Computed values

## a-SiO2 (4.1 OH/nm²), reaction O-H* + MoO2Cl2 → O-MoO2Cl* + HCl at a full inhibitor layer of dichlorodimethylsilane (bound by SiMe2Cl2 + H* → SiC2H6Cl* + HCl; 2.8 per nm²), less one molecule per cell,, 1.45 nm² cell
r2SCAN+rVV10 results
remark: one patch of a glass that a learned potential made; the slab has a lower form
TS bond length of the reacting H–Cl pair: 1.48 angstrom
TS bond length of the reacting Mo–O pair: 2.00 angstrom
TS bond length of the reacting O–H pair: 1.30 angstrom
TS bond length of the reacting Mo–Cl pair: 2.77 angstrom

## a-Al2O3 (7.2 OH/nm²), reaction O-H* + MoO2Cl2 → O-MoO2Cl* + HCl at a full inhibitor layer of acetylacetone (enol) (bound by Hacac + OH* → C5H7O2* + H2O; 3.6 per nm²), 1.11 nm² cell
r2SCAN+rVV10 results
remark: one patch of a glass that a learned potential made; the slab has a lower form
TS bond length of the reacting H–Cl pair: 1.45 angstrom
TS bond length of the reacting Mo–O pair: 1.92 angstrom
TS bond length of the reacting O–H pair: 1.35 angstrom
TS bond length of the reacting Mo–Cl pair: 3.08 angstrom